Calculated properties

Formula	Space group	System	Theory	Remark	Result
a regular Si-N bond near the interface of nitrided SiO2 on the polar faces of 4H-SiC	-	1.2 Å into the 4H-SiC from interface 2, the C face, (000-1), of 4H-SiC against nitrided SiO2, total charge 0, reaction: Si-N + H2 → Si-H + H-N	r2SCAN+rVV10	one path at one site in one model; not checked against measurements	energy of the reaction-path starting point relative to the neutral site and H2 at infinite separation 0.18 eV; apparent activation energy relative to the separated neutral site and gas-phase H2 2.00 eV; final-state energy relative to the isolated neutral site and gas-phase H2 1.32 eV
the gas-phase protolysis W(NH2)F5 + NH3 → W(NH2)2F4 + HF	-	-	transition-state theory with Eckart tunneling on ωB97M-V//ωB97X-D3(BJ) (ωB97X-V for some structures)	this method missed its lab check on rates	high-pressure-limit log₁₀(reaction efficiency per collision) at 100 °C -14.0; high-pressure-limit log₁₀(reaction efficiency per collision) at 200 °C -12.1; high-pressure-limit log₁₀(reaction efficiency per collision) at 300 °C -10.9; high-pressure-limit log₁₀(reaction efficiency per collision) at 400 °C -10.0
gallium zinc oxide (amorphous, 5 Ga per 1 Zn)	-	Ga atom (bonded to 4 O; 2.83 Å from the defect) at interstitial H (charge -1; as H on metal; nearest metals Ga at 1.6 Å, Ga at 2.6 Å, Ga at 2.7 Å, Ga at 2.8 Å and Zn at 2.9 Å)	r²SCAN	not checked against measurements; a learned potential made the glass; usually not the lowest form at this charge; without the cell's charged background, about 0.2 eV higher per unit of positive charge; with the core hole its sign may differ	initial-state chemical shift of the Ga 1s binding energy from its mean in the defect-free film -0.09 eV; initial-state contribution to the Ga 1s binding energy shift, referenced to the same atom with no defect present 0.07 eV
C	Fd-3m	Be on C's site next to interstitial H, charge 0, Cs symmetry, local vibrational mode: the highest of 3, an asymmetric C-H-Be stretch	RPBE at r2SCAN's lattice	may depend on the cell's size and k-points	ω_harm 2747 cm^-1
F-43m AlSb with [C_Sb] = 1.1×10²¹ cm⁻³ (6.25% of Sb sites)	-	non-SOC calculation, ordered array of charge-neutral dopants, undoped r2SCAN+rVV10 cell parameters	TASK on r2SCAN geometries	not checked against measurements	Ec(L) − E_CBM in the undoped host 0.373 eV; Ec(Γ) − E_CBM in the undoped host 0.956 eV
pristine (111) facet of Ag	-	ordered monolayer of the phosphonic acid C12H24F3O3P (R-PO(OH)2 → RPO3H* + ½ H2, R = 12,12,12-trifluorododecyl), packing density 3.97 molecules/nm², 2 per supercell	r2SCAN+rVV10 on rev-vdW-DF2 geometries	not checked against measurements	energy change per molecule on reaction of the gas with the uncoated surface (negative if energy is released) -2.42 eV; work function Φ of the uncoated substrate 4.55 eV
thermal ALD of Mo5Si3 on Si-terminated Mo5Si3(110) from Mo(C6H6)2, then SiH2Cl2	-	doses: 10 Pa for 2 s then 100 Pa for 10 s, with 5 s purges	a mean-field microkinetic model on r2SCAN+rVV10//rev-vdW-DF2 (worse than guessing on published processes)	this model missed its lab check; the model has no sink for the precursor's carbon, so any that stays limits growth; some by-products' volatility is assumed; no growth of Mo5Si3, with solid SiC favoured; that may be false, as this functional puts deposition too far uphill; the lack of growth may be false, as a ligand can't leave in the model	net Mo loading per cycle at T = 200 °C 0.00 atoms/nm²; net Si loading per cycle at T = 200 °C 0.00 atoms/nm²; net Mo loading per cycle at T = 300 °C 0.00 atoms/nm²; net Si loading per cycle at T = 300 °C 0.00 atoms/nm²
oxygen vacancy near the interface between Al2O3 and In-terminated InP(001)	-	0.1 Å into the amorphous Al2O3 from interface 1, the upper cation-terminated (001) face of InP against Al2O3, at a site bonded to 1 Al + 2 In	r²SCAN	one site in one model; includes a wider rearrangement of the stack; not converged with the cell's size; a charge may be bound only by the small cell; the same calculation in HSE06 missed its lab check	U_eff = E(q+1) + E(q−1) − 2E(q) at q = 0 1.45 eV
hexagonal lanthanum oxide	P-3m1, no. 164	lanthanum-site cobalt (Co_La), charge +2, spin 3, about Cs symmetry, nucleus: O with 5 La at 2.67 to 2.81 Å and 4 O at 2.96 to 2.98 Å, 3.35 Å from the atom with the most spin	HSE	a lower, rearranged state exists	¹⁷O HFC principal value Aii (lowest in magnitude) 14.6 MHz; ¹⁷O principal hyperfine coupling constant (middle by magnitude) 14.9 MHz; ¹⁷O HFC principal value Aii (greatest in magnitude) -49.1 MHz; core-polarization contribution to the ¹⁷O isotropic hyperfine coupling constant 18.2 MHz
β-silicon nitride	-	silicon-site tantalum (Ta_Si), charge -1, atom: N with 2 Si at 1.66 to 1.69 Å and 1 Ta at 1.95 Å, 1.9 Å from the defect	PBEsol ΔSCF on r2SCAN geometries	such values missed their lab check; the ground state's spin is unsure	ΔEB(N 1s) relative to the same site in the perfect lattice -1.51 eV; N 1s BE shift referenced to the mean over N sites in the pristine host -1.42 eV
gallium zinc oxide (amorphous, 2 Ga per 1 Zn)	-	Zn atom (bonded to 4 O; 3.73 Å from the defect) at an O vacancy (charge +2; the missing O was bonded to 2 Ga and 1 Zn; nearest metals Zn at 2.6 Å, Zn at 3.0 Å, Ga at 3.1 Å, Ga at 3.2 Å and Ga at 3.6 Å)	r²SCAN	not checked against measurements; a learned potential made the glass; without the cell's charged background, about 0.2 eV higher per unit of positive charge; with the core hole its sign may differ	initial-state chemical shift of the Zn 1s binding energy from its mean in the defect-free film 0.55 eV; initial-state contribution to the Zn 1s binding energy shift, referenced to the same atom with no defect present 0.16 eV
hydroxylated monoclinic HfO2(-111) with terminal and bridging OH densities of 2.3 and 2.3 nm⁻² respectively	-	band of the bend of OH bonded to Hf (one mode per cell) at the reacting site before the step O-H* + TaCl5 → O-TaCl4* + HCl, simulation cell of 1.3 nm²	GGA-PBEsol	such values missed their lab check in r2SCAN+rVV10	harmonic vibrational wavenumber ν̃ 689 cm^-1